DFT results

* OH-terminated Si(111) (one OH per top Si) with 7.8 OH per nm² replaced by F, removal of one surface atom as SiF(g), A = 1.15 nm² per surface cell: RPBE//r2SCAN+rVV10 (remark: not checked against measurements; an upper bound) energy cost of removal at the easiest site found, with any ligands abstracted from the surface 4.97 eV